Simulation summary

Calculations on AlGa2In3As3N3 (P3m1) with LDA yield a calculated band gap of 0.00 eV.
Calculations on ordered Hf0.5Zr0.5O2 (Cmmm) with HSE06@PBE yield a calculated widest gap near the Fermi level of 5.559 eV and a calculated gap between filled and empty levels of 5.559 eV.
Calculations on a neutral silicon monovacancy (site 5 of 11) in Ge3Si11 (R3m) (supercell of 42 atoms, under silicon-rich conditions) with rev-vdW-DF2 (remark: doubtful: it includes the strain energy of another functional's geometry) yield a formation energy of 2.87 eV.
Calculations on a neutral S vacancy (site 5 of 6) in MgHg2Zn3S6 (Cm) (24-atom cell) with HSE06@PBE yield a calculated widest gap near the Fermi level of 1.932 eV and a calculated gap between filled and empty levels of 1.932 eV.
With PBEsol, we obtain for Ni5Co3Ge5Si3 (Pm) a density of states within about 0.4 eV of the Fermi level of 0.384 states/eV per atom.
Calculations on tin incorporated on the aluminum sublattice (next to 6 Al and 8 Ru) in Al5Cu3Ru2 (P4/mmm) (on 1 of 20 sublattice sites) with r2SCAN (remark: doubtful) yield a density of states within about 0.4 eV of the Fermi level of 0.275 states/eV per atom.
With r2SCAN, we obtain for a neutral Pt vacancy in K2PtC2 (P-3m1) (30-atom cell) a calculated widest gap near the Fermi level of 1.181 eV and a calculated gap between filled and empty levels of 1.181 eV.
Calculations on ordered Ga0.8Al0.2P(010) surface (Imm2) (9.7-Å-thick slab) with HSE06@PBE yield an ionization potential of 5.90 eV.